First-principles data

1. Ga3Te4I (space group C2): r2SCAN+rVV10 net magnetic moment 0.00 μB/atom
2. Cr2AlLa2N5 (space group P-1): r2SCAN meta-GGA (remark: the magnetic order is undecided) net magnetic moment 0.18 μB/atom
3. AlFe10B3 (space group Fm-3m): r2SCAN meta-GGA net magnetic moment 1.67 μB/atom
4. Sc2Mn2Zn6Cd4LuTl3S18 (space group P2/m): r2SCAN meta-GGA net magnetic moment 0.00 μB/atom
5. Mg2Ga2PN5 (space group Pca21): r2SCAN+rVV10 net magnetic moment 0.00 μB/atom
6. PdV3Sb3 (space group P63/mmc): r2SCAN+rVV10 net magnetic moment 0.00 μB/atom
7. delta-gadolinium disilicate (space group Pnma): r2SCAN meta-GGA (remark: the magnetic order is undecided) net magnetic moment 0.00 μB/atom
8. SiAs2Se5 (space group P21/m): r2SCAN+rVV10 net magnetic moment 0.00 μB/atom